ScZr4N5 [I4/m], (110) surface, 10.1 Å film by HSE06 (remark: doubtful: it includes the strain energy of another functional's geometry) => surface energy 2.37 J/m2
Mg3ScZn8 [#156], point defect V_Zn⁰ (site 3 of 4), 36-atom cell, from the pure elements by HSE06 (remark: doubtful: it includes the strain energy of another functional's geometry) => formation enthalpy 0.92 eV
YNi4ZnSn2 [R-3m], (11-20) surface, 10.5 Å film by HSE06 => E_vac − EF 4.37 eV
ordered Cd0.8Hg0.2S0.8Se0.2 [#44] by r2SCAN => mean atomic volume 26.2 Å3/atom
ordered In0.25Al0.75As0.875Sb0.125 [#156], point defect Ge_Al (site 1 of 6), 1 in 18 by rev-vdW-DF2 => calculated HOMO-LUMO energy gap ΔEHL 0.000 eV
Br4CsGa [#62], (001) surface, 10.0 Å film by PBEsol+SOC => surface energy 0.04 J/m2
TaRh2 [Cmmm], (100) surface, 3.9 Å film by r2SCAN => mean nearest-neighbour distance 2.532 Å, distance between the top and bottom atomic planes of the slab 2.017 Å, min. internuclear distance 2.494 Å
Fe5Ni2PdPt2 [#123] by PBEsol => electronic density of states near the Fermi level (within about 0.4 eV) 0.817 states/eV per atom, spin polarization near the Fermi level -45.48 %, max. atomic spin moment ms 2.832 Bohr magnetons